- unpassivated silicon (100) in the p(2×2) tilted-dimer structure, O atom (bonded to H and O, and to Si of the surface) of intact adsorbed H2O2, surface coverage 0.85 nm⁻²: r2SCAN+rVV10 (remark: at best metastable, as a reacted form is lower) bond length O-H 0.99 Å, bond length O-O 1.46 Å, bond length O-Si (to the surface) 1.92 Å, height above the adsorbate-free surface's top heavy atom 1.2 Å
- thermal ALD of RuSi on Ru/Si-terminated CsCl-type RuSi(110) from RuCl4, then SiH3Cl, doses: 10 Pa for 2 s then 100 Pa for 10 s, with 5 s purges: a mean-field microkinetic model on optB88-vdW//rev-vdW-DF2 (worse than guessing on published processes) (remark: this model missed its lab check; growth from the precursor alone may be false; some by-products' volatility is assumed; self-limited growth, off the film's composition) net Ru growth per cycle (100 °C) 4.2 atoms/nm², net Si growth per cycle (100 °C) 6.3 atoms/nm², net Ru growth per cycle (200 °C) 7.6 atoms/nm², net Si growth per cycle (200 °C) 11 atoms/nm²